Relaxed structures from a DFT study of O at the Σ9 (221)[1-10] symmetric tilt grain boundary in bcc W

They can include metastable forms and reference structures, such as a clean host or a free molecule. Learned potentials proposed many of the starting structures, and made any amorphous part.

A periodic cell (OW148), relaxed in r2SCAN with the first 21 atoms held:
149
Lattice="11.2041 -6.7224 0 2.2408 6.7224 0 0 0 26.5355" pbc="T T T"
W 1.91 5.359 0.005
W 10.333 -1.673 0.232
W 1.039 2.964 0.796
W 5.699 3 0.773
W 7.982 -3.824 0.975
W 3.435 1.227 1.162
W 10.158 -5.342 1.298
W 7.951 1.396 1.281
W 1.156 0.064 1.926
W 5.783 0.05 1.89
W 12.121 0.029 24.604
W 3.322 0.076 24.6
W 5.559 1.39 25.25
W 9.988 1.42 25.211
W 1.021 1.227 25.325
W 9.931 -3.832 25.562
W 7.912 2.999 25.694
W 3.281 2.976 25.755
W 7.577 -1.688 26.28
W 4.79 -1.349 26.514
W 4.476 5.327 26.528
W 10.19 0.082 2.016
W 3.462 -1.499 2.43
W 7.988 -1.501 2.43
W 12.365 -1.507 2.507
W 3.431 3.73 2.725
W 5.71 -2.993 2.797
W 10.165 -3.007 2.93
W 5.672 2.247 3.415
W 7.931 -4.494 3.529
W 1.208 2.244 3.46
W 3.444 0.764 3.942
W 10.178 -5.968 4.031
W 7.927 0.763 3.989
W 5.69 -0.766 4.483
W 3.44 5.947 4.511
W 10.163 -0.76 4.57
W 7.923 -2.242 5.043
W 5.675 4.466 5
W 12.402 -2.256 5.061
W 3.43 2.985 5.514
W 7.917 2.985 5.521
W 10.167 -3.741 5.591
W 5.669 1.488 6.043
W 1.2 1.49 6.098
W 10.161 1.493 6.118
W 3.428 -0.009 6.579
W 7.913 -0.011 6.611
W 12.401 -0.012 6.648
W 5.669 -1.512 7.107
W 3.424 5.213 7.131
W 10.16 -1.509 7.176
W 5.661 3.723 7.62
W 7.912 -3.006 7.697
W 12.391 -3.008 7.71
W 10.154 -4.487 8.227
W 3.425 2.234 8.169
W 7.901 2.228 8.165
W 5.66 0.727 8.652
W 10.147 0.747 8.729
W 1.187 0.752 8.724
W 3.413 -0.776 9.195
W 7.907 -0.785 9.234
W 12.387 -0.775 9.29
W 5.666 -2.261 9.721
W 10.147 -2.271 9.81
W 3.398 4.461 9.753
W 5.654 2.999 10.259
W 7.885 -3.748 10.431
W 1.182 2.978 10.481
W 3.467 1.475 10.747
W 7.86 1.493 10.727
W 10.135 -5.233 10.815
W 5.65 -0.065 11.203
W 1.252 -0.081 11.329
W 10.064 -0.073 11.324
W 3.42 -1.497 11.86
W 7.847 -1.4 11.953
W 12.375 -1.248 12.066
W 5.574 -2.928 12.391
W 3.46 3.754 12.428
W 10.092 -2.996 12.484
W 5.706 1.943 12.815
W 11.356 -5.351 13.263
W 8.444 1.349 13.286
W 2.757 1.359 13.27
W 11.043 1.385 13.253
W 12.42 -2.998 14.032
O 4.698 0.592 14.032
W 7.72 -2.997 14.071
W 5.565 3.968 14.259
W 10.029 -1.275 14.453
W 3.345 5.453 14.527
W 5.567 -1.359 14.565
W 12.283 -0.058 15.188
W 7.789 -0.081 15.26
W 3.296 -0.024 15.441
W 1.108 1.527 15.748
W 10.005 1.498 15.738
W 5.593 1.563 15.703
W 10.044 -3.73 15.993
W 7.8 3.022 16.136
W 3.32 3.054 16.159
W 7.798 -2.246 16.729
W 12.261 -2.239 16.719
W 5.552 4.515 16.828
W 10.035 -0.767 17.248
W 5.556 -0.734 17.305
W 3.278 5.988 17.305
W 10.023 -5.941 17.788
W 7.776 0.782 17.814
W 3.311 0.802 17.873
W 7.787 -4.464 18.307
W 1.052 2.27 18.331
W 5.544 2.266 18.343
W 5.543 -2.969 18.835
W 10.023 -2.985 18.804
W 3.288 3.754 18.859
W 3.288 -1.478 19.415
W 7.787 -1.482 19.359
W 12.253 -1.486 19.377
W 1.045 0.019 19.924
W 5.533 0.027 19.92
W 10.02 0.01 19.876
W 10.015 -5.215 20.416
W 7.772 1.521 20.42
W 3.281 1.523 20.469
W 7.774 -3.722 20.936
W 1.043 3.003 20.987
W 5.527 3.02 21.001
W 5.532 -2.221 21.466
W 10.009 -2.237 21.472
W 3.278 4.488 21.508
W 12.231 -0.767 22.006
W 3.281 -0.744 22.022
W 7.775 -0.73 21.961
W 5.526 0.799 22.537
W 10 0.767 22.499
W 1.03 0.762 22.562
W 10.007 -4.501 23.015
W 7.768 2.27 23.04
W 3.276 2.272 23.089
W 7.77 -2.989 23.584
W 12.211 -3.006 23.744
W 5.531 3.76 23.758
W 5.572 -1.475 24.011
W 9.939 -1.503 24.088
W 3.247 5.217 24.09
W 7.78 0.105 24.539

A periodic cell (OW148), relaxed in r2SCAN with the first 21 atoms held:
149
Lattice="11.2041 -6.7224 0 2.2408 6.7224 0 0 0 26.5355" pbc="T T T"
W 1.91 5.359 0.005
W 10.333 -1.673 0.232
W 1.039 2.964 0.796
W 5.699 3 0.773
W 7.982 -3.824 0.975
W 3.435 1.227 1.162
W 10.158 -5.342 1.298
W 7.951 1.396 1.281
W 1.156 0.064 1.926
W 5.783 0.05 1.89
W 12.121 0.029 24.604
W 3.322 0.076 24.6
W 5.559 1.39 25.25
W 9.988 1.42 25.211
W 1.021 1.227 25.325
W 9.931 -3.832 25.562
W 7.912 2.999 25.694
W 3.281 2.976 25.755
W 7.577 -1.688 26.28
W 4.79 -1.349 26.514
W 4.476 5.327 26.528
W 10.197 0.086 2.015
W 3.47 -1.496 2.429
W 7.996 -1.496 2.431
W 12.374 -1.503 2.506
W 3.441 3.734 2.723
W 5.719 -2.987 2.797
W 10.175 -3.001 2.928
W 5.687 2.253 3.416
W 7.943 -4.487 3.53
W 1.222 2.252 3.456
W 3.459 0.773 3.94
W 10.192 -5.958 4.028
W 7.94 0.772 3.988
W 5.707 -0.758 4.486
W 3.459 5.96 4.51
W 10.179 -0.75 4.569
W 7.942 -2.232 5.043
W 5.697 4.478 4.998
W 12.423 -2.244 5.056
W 3.455 2.999 5.508
W 7.938 2.996 5.524
W 10.188 -3.728 5.588
W 5.694 1.502 6.044
W 1.225 1.507 6.092
W 10.183 1.505 6.115
W 3.458 0.009 6.58
W 7.936 0.002 6.614
W 12.429 0.008 6.642
W 5.698 -1.498 7.111
W 3.457 5.236 7.122
W 10.186 -1.492 7.171
W 5.694 3.743 7.618
W 7.939 -2.996 7.7
W 12.425 -2.983 7.698
W 10.183 -4.468 8.222
W 7.935 2.242 8.164
W 3.458 2.259 8.17
W 5.69 0.745 8.662
W 1.229 0.785 8.72
W 10.179 0.759 8.73
W 7.94 -0.78 9.236
W 3.459 -0.738 9.201
W 12.426 -0.741 9.277
W 5.69 -2.249 9.737
W 3.453 4.524 9.719
W 10.191 -2.257 9.797
W 5.689 3.033 10.236
W 1.236 3.024 10.444
W 7.921 -3.75 10.45
W 7.884 1.483 10.728
W 10.208 -5.212 10.812
W 3.497 1.531 10.786
W 5.686 -0.053 11.21
W 10.122 -0.063 11.321
W 1.325 -0.001 11.325
W 3.471 -1.412 11.93
W 7.903 -1.444 11.909
W 12.423 -1.234 12.045
W 3.492 3.886 12.262
W 5.554 -2.965 12.415
W 10.157 -2.986 12.469
W 5.738 1.993 12.777
W 11.51 -5.357 13.277
W 8.947 -5.332 13.265
W 8.671 1.358 13.265
W 3.039 1.714 13.49
O 6.24 0.475 14.029
W 7.761 -2.988 14.054
W 12.372 -2.958 14.078
W 5.486 3.918 14.285
W 10.028 -1.263 14.454
W 5.501 -1.417 14.611
W 3.255 5.331 14.566
W 12.275 -0.054 15.208
W 3.195 -0.065 15.288
W 7.779 -0.076 15.285
W 5.413 1.506 15.66
W 9.988 1.5 15.733
W 1.055 1.511 15.792
W 10.002 -3.731 16.043
W 7.727 2.987 16.116
W 3.266 3.016 16.216
W 7.763 -2.257 16.719
W 12.22 -2.245 16.753
W 5.497 4.491 16.829
W 5.498 -0.758 17.287
W 10.009 -0.772 17.255
W 3.249 5.971 17.317
W 9.991 -5.953 17.81
W 7.734 0.769 17.79
W 3.269 0.762 17.851
W 7.755 -4.481 18.313
W 5.5 2.242 18.334
W 1.024 2.254 18.351
W 5.511 -2.99 18.823
W 9.991 -2.994 18.817
W 3.255 3.737 18.878
W 3.262 -1.494 19.409
W 7.752 -1.495 19.351
W 12.224 -1.5 19.393
W 1.019 0.002 19.934
W 5.508 0.009 19.911
W 9.988 0.003 19.879
W 9.991 -5.225 20.425
W 7.748 1.51 20.418
W 3.26 1.501 20.462
W 7.751 -3.73 20.937
W 1.022 2.992 20.998
W 5.509 3.005 20.994
W 5.512 -2.23 21.461
W 9.986 -2.244 21.478
W 3.263 4.474 21.515
W 3.267 -0.755 22.019
W 12.212 -0.775 22.014
W 7.756 -0.738 21.959
W 5.512 0.791 22.532
W 9.984 0.761 22.5
W 1.019 0.753 22.566
W 9.992 -4.506 23.019
W 7.754 2.263 23.036
W 3.265 2.263 23.089
W 7.758 -2.994 23.585
W 12.202 -3.012 23.747
W 5.524 3.755 23.761
W 5.563 -1.479 24.009
W 9.929 -1.505 24.09
W 3.241 5.212 24.092
W 7.77 0.103 24.537

A periodic cell (OW148), relaxed in r2SCAN with the first 21 atoms held:
149
Lattice="11.2041 -6.7224 0 2.2408 6.7224 0 0 0 26.5355" pbc="T T T"
W 1.91 5.359 0.005
W 10.333 -1.673 0.232
W 1.039 2.964 0.796
W 5.699 3 0.773
W 7.982 -3.824 0.975
W 3.435 1.227 1.162
W 10.158 -5.342 1.298
W 7.951 1.396 1.281
W 1.156 0.064 1.926
W 5.783 0.05 1.89
W 12.121 0.029 24.604
W 3.322 0.076 24.6
W 5.559 1.39 25.25
W 9.988 1.42 25.211
W 1.021 1.227 25.325
W 9.931 -3.832 25.562
W 7.912 2.999 25.694
W 3.281 2.976 25.755
W 7.577 -1.688 26.28
W 4.79 -1.349 26.514
W 4.476 5.327 26.528
W 10.188 0.087 2.017
W 3.469 -1.499 2.433
W 7.986 -1.495 2.433
W 12.364 -1.503 2.505
W 3.436 3.731 2.722
W 5.712 -2.989 2.807
W 10.161 -2.998 2.931
W 5.681 2.249 3.421
W 7.926 -4.485 3.534
W 1.209 2.249 3.451
W 3.454 0.767 3.941
W 10.174 -5.959 4.024
W 7.926 0.771 4
W 5.697 -0.76 4.497
W 3.445 5.953 4.502
W 10.157 -0.749 4.572
W 12.401 -2.245 5.049
W 5.685 4.47 5.006
W 7.921 -2.23 5.055
W 3.442 2.994 5.499
W 7.918 2.994 5.546
W 10.162 -3.726 5.584
W 1.201 1.499 6.074
W 5.68 1.495 6.062
W 10.154 1.51 6.125
W 3.44 -0.004 6.569
W 7.915 0.002 6.636
W 12.395 0.004 6.628
W 5.675 -1.501 7.135
W 3.436 5.219 7.112
W 10.149 -1.49 7.177
W 7.909 -2.991 7.725
W 12.393 -2.987 7.677
W 5.673 3.727 7.655
W 3.435 2.238 8.142
W 10.143 -4.468 8.21
W 7.909 2.247 8.203
W 1.188 0.757 8.665
W 5.668 0.751 8.68
W 10.146 0.773 8.742
W 3.435 -0.775 9.195
W 7.894 -0.769 9.279
W 12.386 -0.744 9.254
W 3.421 4.484 9.72
W 5.666 -2.264 9.785
W 10.14 -2.242 9.809
W 1.178 3.014 10.321
W 5.646 2.993 10.363
W 7.9 -3.733 10.523
W 3.415 1.485 10.67
W 10.191 -5.206 10.785
W 7.854 1.5 10.778
W 1.241 -0.075 11.231
W 5.574 -0.078 11.295
W 10.147 -0.048 11.326
W 3.393 -1.427 11.928
W 12.395 -1.283 12.015
W 7.856 -1.247 12.06
W 3.358 3.8 12.279
W 5.552 -2.986 12.475
W 10.251 -2.974 12.468
W 0.539 1.318 13.214
W 6.435 1.387 13.223
O 2.209 2.469 13.234
W 9.162 -5.311 13.27
W 3.807 1.221 13.302
W 8.93 1.396 13.261
W 7.862 -2.944 14.027
W 5.407 3.685 14.087
W 12.363 -2.876 14.232
W 5.495 -1.302 14.474
W 10.085 -1.251 14.485
W 3.336 5.331 14.581
W 7.758 -0.064 15.172
W 12.359 -0.029 15.22
W 3.247 -0.085 15.326
W 5.486 1.488 15.749
W 10.057 1.518 15.723
W 1.092 1.508 15.839
W 7.77 2.985 16.005
W 10.046 -3.701 16.087
W 3.31 3.008 16.228
W 7.777 -2.247 16.7
W 12.263 -2.219 16.787
W 5.543 4.457 16.761
W 10.023 -0.744 17.248
W 5.542 -0.773 17.253
W 3.287 5.964 17.329
W 10.022 -5.947 17.821
W 7.773 0.77 17.772
W 3.299 0.753 17.875
W 7.774 -4.462 18.291
W 5.54 2.242 18.333
W 1.053 2.25 18.367
W 5.534 -2.99 18.799
W 10.014 -2.981 18.819
W 3.292 3.734 18.879
W 7.775 -1.487 19.34
W 3.292 -1.5 19.39
W 12.248 -1.496 19.403
W 1.044 0.001 19.945
W 5.534 0.005 19.897
W 10.009 0.009 19.879
W 10.007 -5.218 20.424
W 7.77 1.513 20.403
W 3.286 1.499 20.464
W 7.767 -3.725 20.927
W 1.041 2.995 21.005
W 5.529 3.004 20.989
W 5.53 -2.23 21.451
W 9.999 -2.239 21.477
W 3.284 4.474 21.515
W 3.284 -0.757 22.015
W 12.227 -0.771 22.019
W 7.769 -0.736 21.952
W 5.528 0.79 22.527
W 9.993 0.764 22.496
W 1.031 0.755 22.567
W 10.002 -4.502 23.02
W 7.764 2.265 23.031
W 3.279 2.263 23.091
W 7.765 -2.992 23.581
W 12.21 -3.01 23.748
W 5.534 3.754 23.755
W 5.571 -1.478 24.005
W 9.934 -1.503 24.089
W 3.25 5.213 24.092
W 7.775 0.105 24.536

A periodic cell (OW148), relaxed in r2SCAN with the first 21 atoms held:
149
Lattice="11.2041 -6.7224 0 2.2408 6.7224 0 0 0 26.5355" pbc="T T T"
W 1.91 5.359 0.005
W 10.333 -1.673 0.232
W 1.039 2.964 0.796
W 5.699 3 0.773
W 7.982 -3.824 0.975
W 3.435 1.227 1.162
W 10.158 -5.342 1.298
W 7.951 1.396 1.281
W 1.156 0.064 1.926
W 5.783 0.05 1.89
W 12.121 0.029 24.604
W 3.322 0.076 24.6
W 5.559 1.39 25.25
W 9.988 1.42 25.211
W 1.021 1.227 25.325
W 9.931 -3.832 25.562
W 7.912 2.999 25.694
W 3.281 2.976 25.755
W 7.577 -1.688 26.28
W 4.79 -1.349 26.514
W 4.476 5.327 26.528
W 10.186 0.089 2.015
W 3.466 -1.494 2.432
W 7.983 -1.493 2.431
W 12.363 -1.5 2.504
W 3.433 3.737 2.722
W 5.708 -2.985 2.804
W 10.159 -2.994 2.929
W 5.674 2.256 3.42
W 7.923 -4.48 3.531
W 1.206 2.256 3.453
W 3.447 0.776 3.939
W 10.171 -5.953 4.023
W 7.922 0.777 3.994
W 5.691 -0.752 4.493
W 3.44 5.964 4.503
W 10.153 -0.741 4.57
W 7.915 -2.224 5.049
W 12.398 -2.236 5.05
W 5.677 4.484 5.004
W 3.435 3.006 5.505
W 7.912 3.004 5.537
W 10.157 -3.717 5.582
W 5.67 1.512 6.049
W 1.196 1.515 6.077
W 10.15 1.518 6.12
W 3.432 0.015 6.57
W 7.902 0.014 6.63
W 12.392 0.018 6.63
W 5.663 -1.489 7.125
W 3.426 5.241 7.109
W 10.144 -1.481 7.168
W 7.897 -2.983 7.715
W 12.381 -2.969 7.684
W 5.664 3.745 7.65
W 10.137 -4.451 8.211
W 3.418 2.264 8.168
W 7.898 2.251 8.186
W 1.188 0.798 8.675
W 5.638 0.777 8.668
W 10.134 0.785 8.739
W 3.417 -0.74 9.195
W 12.362 -0.729 9.247
W 7.904 -0.769 9.251
W 3.408 4.518 9.691
W 5.649 -2.261 9.764
W 10.125 -2.232 9.805
W 1.168 3.043 10.382
W 5.621 3.026 10.354
W 7.875 -3.728 10.512
W 10.155 -5.192 10.784
W 7.837 1.505 10.767
W 3.361 1.555 10.818
W 5.659 -0.075 11.136
W 1.168 -0.041 11.197
W 10.105 -0.047 11.335
W 3.393 -1.389 11.917
W 7.845 -1.289 12.034
W 12.36 -1.247 12.042
W 3.388 3.956 12.242
W 5.516 -3.006 12.459
W 10.195 -2.961 12.474
O 4.223 0.579 12.484
W 0.555 1.363 13.217
W 6.232 1.351 13.242
W 9.134 -5.32 13.264
W 8.818 1.376 13.259
W 3.31 1.964 13.716
W 7.829 -2.991 14.038
W 12.369 -2.941 14.123
W 5.507 3.765 14.11
W 10.076 -1.241 14.463
W 5.539 -1.46 14.621
W 3.343 5.275 14.604
W 7.744 -0.069 15.187
W 12.375 -0.058 15.202
W 3.291 -0.068 15.307
W 10.06 1.494 15.71
W 1.112 1.502 15.782
W 5.505 1.473 15.777
W 10.053 -3.73 16.065
W 7.789 2.966 16.08
W 3.312 3.006 16.259
W 7.809 -2.268 16.719
W 12.265 -2.243 16.768
W 5.551 4.456 16.791
W 10.038 -0.766 17.238
W 5.553 -0.789 17.281
W 3.3 5.954 17.317
W 10.032 -5.962 17.805
W 7.789 0.746 17.791
W 3.304 0.73 17.859
W 7.787 -4.482 18.297
W 5.542 2.229 18.349
W 1.064 2.241 18.35
W 5.546 -3.005 18.821
W 10.026 -2.999 18.817
W 3.295 3.726 18.895
W 7.787 -1.501 19.349
W 3.299 -1.511 19.403
W 12.255 -1.506 19.393
W 1.05 -0.008 19.933
W 5.538 -0.005 19.909
W 10.023 -0.006 19.879
W 10.016 -5.23 20.419
W 7.777 1.499 20.412
W 3.289 1.49 20.467
W 7.776 -3.739 20.932
W 1.046 2.985 21
W 5.536 2.995 20.998
W 5.537 -2.239 21.46
W 10.008 -2.25 21.475
W 3.286 4.468 21.515
W 3.286 -0.763 22.021
W 12.234 -0.78 22.016
W 7.777 -0.745 21.958
W 5.531 0.784 22.533
W 10.001 0.756 22.496
W 1.033 0.749 22.567
W 10.008 -4.509 23.019
W 7.771 2.258 23.036
W 3.281 2.259 23.091
W 7.771 -2.998 23.584
W 12.213 -3.014 23.748
W 5.536 3.751 23.761
W 5.575 -1.482 24.009
W 9.939 -1.507 24.089
W 3.25 5.21 24.094
W 7.779 0.101 24.538

A periodic cell (OW148), relaxed in r2SCAN with the first 21 atoms held:
149
Lattice="11.2041 -6.7224 0 2.2408 6.7224 0 0 0 26.5355" pbc="T T T"
W 1.91 5.359 0.005
W 10.333 -1.673 0.232
W 1.039 2.964 0.796
W 5.699 3 0.773
W 7.982 -3.824 0.975
W 3.435 1.227 1.162
W 10.158 -5.342 1.298
W 7.951 1.396 1.281
W 1.156 0.064 1.926
W 5.783 0.05 1.89
W 12.121 0.029 24.604
W 3.322 0.076 24.6
W 5.559 1.39 25.25
W 9.988 1.42 25.211
W 1.021 1.227 25.325
W 9.931 -3.832 25.562
W 7.912 2.999 25.694
W 3.281 2.976 25.755
W 7.577 -1.688 26.28
W 4.79 -1.349 26.514
W 4.476 5.327 26.528
W 10.19 0.084 2.016
W 3.461 -1.496 2.434
W 7.987 -1.497 2.43
W 12.368 -1.505 2.508
W 3.433 3.733 2.733
W 5.707 -2.988 2.799
W 10.168 -3.003 2.93
W 5.67 2.254 3.418
W 7.931 -4.489 3.527
W 1.213 2.248 3.462
W 3.446 0.77 3.949
W 10.18 -5.963 4.029
W 7.923 0.772 3.987
W 5.688 -0.756 4.486
W 3.441 5.954 4.519
W 10.165 -0.753 4.568
W 7.922 -2.232 5.038
W 5.673 4.478 5.009
W 12.407 -2.249 5.064
W 3.435 2.997 5.524
W 7.913 3 5.518
W 10.17 -3.733 5.588
W 1.203 1.501 6.099
W 5.666 1.505 6.053
W 10.161 1.5 6.11
W 3.427 0.006 6.588
W 7.91 0.001 6.6
W 12.407 -0.004 6.646
W 5.664 -1.494 7.109
W 3.429 5.227 7.149
W 10.16 -1.503 7.167
W 7.909 -2.994 7.686
W 12.399 -2.996 7.72
W 5.66 3.74 7.651
W 10.157 -4.479 8.219
W 7.904 2.243 8.153
W 3.42 2.254 8.187
W 1.189 0.772 8.727
W 5.656 0.762 8.651
W 10.149 0.753 8.71
W 7.912 -0.771 9.211
W 3.414 -0.743 9.232
W 12.381 -0.77 9.285
W 5.65 -2.234 9.717
W 10.15 -2.264 9.801
W 3.419 4.481 9.793
W 5.646 3.02 10.312
W 7.883 -3.729 10.386
W 1.183 2.989 10.516
W 7.879 1.491 10.679
W 10.105 -5.223 10.788
W 3.463 1.516 10.772
W 5.705 -0.072 11.214
W 10.054 -0.071 11.311
W 1.19 -0.049 11.321
W 7.867 -1.414 11.937
W 3.425 -1.291 12.007
W 12.345 -1.247 12.064
W 5.592 -2.908 12.274
W 10.045 -2.984 12.484
W 3.536 3.744 12.459
W 5.051 1.306 13.207
W 10.954 1.385 13.237
O 6.71 2.469 13.236
W 11.198 -5.329 13.265
W 8.337 1.259 13.314
W 2.465 1.408 13.271
W 12.358 -2.947 14.032
W 7.66 -3.032 14.079
W 5.637 3.837 14.23
W 9.986 -1.292 14.469
W 3.369 5.461 14.49
W 5.575 -1.396 14.581
W 12.258 -0.069 15.18
W 3.393 -0.034 15.224
W 7.728 -0.086 15.308
W 1.104 1.514 15.731
W 9.981 1.485 15.746
W 5.568 1.508 15.837
W 10.024 -3.744 16.005
W 3.324 3.025 16.102
W 7.793 3.005 16.215
W 7.795 -2.268 16.745
W 12.264 -2.254 16.713
W 5.537 4.505 16.786
W 5.531 -0.757 17.318
W 10.033 -0.779 17.25
W 3.3 5.977 17.264
W 10.024 -5.959 17.78
W 3.296 0.778 17.833
W 7.786 0.752 17.855
W 7.791 -4.486 18.32
W 1.056 2.256 18.31
W 5.53 2.256 18.362
W 10.026 -3.002 18.805
W 3.289 3.744 18.84
W 5.535 -2.983 18.853
W 3.281 -1.487 19.399
W 7.785 -1.501 19.368
W 12.259 -1.499 19.365
W 1.042 0.006 19.908
W 5.526 0.012 19.925
W 10.028 -0.006 19.887
W 10.02 -5.227 20.412
W 3.279 1.509 20.445
W 7.77 1.509 20.433
W 7.776 -3.734 20.945
W 1.047 2.992 20.975
W 5.521 3.013 21
W 5.529 -2.228 21.471
W 10.014 -2.247 21.472
W 3.277 4.479 21.499
W 12.236 -0.777 22.004
W 3.277 -0.749 22.014
W 7.775 -0.739 21.966
W 5.521 0.794 22.536
W 10.002 0.76 22.501
W 1.034 0.755 22.552
W 10.012 -4.508 23.015
W 7.765 2.265 23.045
W 3.273 2.267 23.084
W 7.771 -2.994 23.586
W 12.215 -3.013 23.738
W 5.529 3.757 23.756
W 5.57 -1.477 24.01
W 9.943 -1.508 24.087
W 3.248 5.215 24.088
W 7.779 0.102 24.54

A periodic cell (OW147), relaxed in r2SCAN with the first 21 atoms held:
148
Lattice="11.2041 -6.7224 0 2.2408 6.7224 0 0 0 26.5355" pbc="T T T"
W 1.91 5.359 0.005
W 10.333 -1.673 0.232
W 1.039 2.964 0.796
W 5.699 3 0.773
W 7.982 -3.824 0.975
W 3.435 1.227 1.162
W 10.158 -5.342 1.298
W 7.951 1.396 1.281
W 1.156 0.064 1.926
W 5.783 0.05 1.89
W 12.121 0.029 24.604
W 3.322 0.076 24.6
W 5.559 1.39 25.25
W 9.988 1.42 25.211
W 1.021 1.227 25.325
W 9.931 -3.832 25.562
W 7.912 2.999 25.694
W 3.281 2.976 25.755
W 7.577 -1.688 26.28
W 4.79 -1.349 26.514
W 4.476 5.327 26.528
W 10.186 0.097 2.028
W 3.464 -1.479 2.447
W 7.981 -1.478 2.442
W 12.364 -1.484 2.517
W 3.433 3.755 2.749
W 5.704 -2.966 2.824
W 10.16 -2.974 2.943
W 5.671 2.278 3.435
W 7.921 -4.455 3.545
W 1.207 2.276 3.466
W 10.174 -5.924 4.043
W 3.445 0.801 3.966
W 7.916 0.806 4.015
W 5.684 -0.719 4.521
W 3.44 5.999 4.532
W 10.153 -0.706 4.588
W 5.673 4.52 5.038
W 7.91 -2.185 5.075
W 12.4 -2.198 5.075
W 3.431 3.047 5.537
W 10.159 -3.676 5.603
W 7.904 3.044 5.566
W 1.198 1.558 6.121
W 5.662 1.555 6.092
W 10.147 1.564 6.145
W 3.423 0.062 6.622
W 7.898 0.062 6.656
W 12.398 0.069 6.664
W 5.647 -1.43 7.174
W 10.146 -1.42 7.197
W 3.427 5.298 7.165
W 7.889 -2.922 7.736
W 12.391 -2.91 7.712
W 5.652 3.807 7.698
W 10.144 -4.392 8.234
W 3.42 2.326 8.205
W 7.888 2.317 8.223
W 5.643 0.834 8.722
W 1.185 0.848 8.785
W 10.132 0.846 8.763
W 3.38 -0.66 9.292
W 7.873 -0.697 9.296
W 12.4 -0.638 9.309
W 5.631 -2.181 9.814
W 10.126 -2.145 9.79
W 3.42 4.64 9.769
W 1.183 3.138 10.369
W 5.637 3.084 10.416
W 7.865 -3.661 10.503
W 10.16 -5.107 10.802
W 7.848 1.547 10.804
W 3.409 1.623 10.783
W 5.541 -0.006 11.32
W 10.16 0.011 11.363
W 1.165 0.312 11.639
W 3.318 -1.271 12.045
W 12.405 -1.246 12.042
W 7.83 -1.187 12.078
W 3.386 3.924 12.249
W 10.133 -2.894 12.383
W 5.556 -2.998 12.451
W 6.418 1.371 13.238
W 9.438 -5.295 13.348
W 9.02 1.389 13.267
O 1.36 1.535 13.443
W 3.43 1.687 13.496
W 12.276 -3.199 13.909
W 7.88 -2.993 14.017
W 5.524 3.689 14.074
W 10.084 -1.288 14.437
W 5.585 -1.436 14.527
W 3.313 5.074 14.611
W 3.323 -0.226 15.201
W 12.361 -0.238 15.173
W 7.783 -0.101 15.162
W 1.084 1.309 15.528
W 5.512 1.417 15.729
W 10.088 1.442 15.707
W 10.075 -3.833 16.042
W 7.811 2.908 16.021
W 3.275 2.859 16.158
W 12.255 -2.384 16.664
W 7.815 -2.32 16.687
W 5.56 4.374 16.743
W 5.557 -0.846 17.238
W 10.054 -0.842 17.209
W 3.314 5.861 17.247
W 12.298 0.672 17.747
W 3.283 0.657 17.787
W 7.797 0.696 17.759
W 7.797 -4.539 18.275
W 1.06 2.149 18.278
W 5.538 2.165 18.304
W 5.55 -3.056 18.783
W 10.039 -3.067 18.778
W 3.289 3.653 18.823
W 7.794 -1.552 19.321
W 12.267 -1.574 19.347
W 3.296 -1.568 19.36
W 10.034 -0.061 19.845
W 1.05 -0.07 19.887
W 5.535 -0.052 19.867
W 10.023 -5.286 20.39
W 3.288 1.435 20.421
W 7.778 1.455 20.384
W 7.781 -3.781 20.907
W 1.051 2.934 20.953
W 5.532 2.952 20.96
W 5.536 -2.275 21.434
W 10.017 -2.291 21.449
W 3.286 4.424 21.481
W 7.778 -0.779 21.932
W 3.285 -0.797 21.995
W 12.238 -0.82 21.994
W 1.037 0.717 22.54
W 10.004 0.724 22.478
W 5.529 0.754 22.509
W 10.013 -4.535 23
W 7.769 2.234 23.015
W 3.28 2.234 23.067
W 7.772 -3.022 23.566
W 12.217 -3.034 23.727
W 5.535 3.73 23.736
W 5.574 -1.5 23.996
W 9.942 -1.525 24.073
W 3.252 5.194 24.079
W 7.778 0.089 24.523
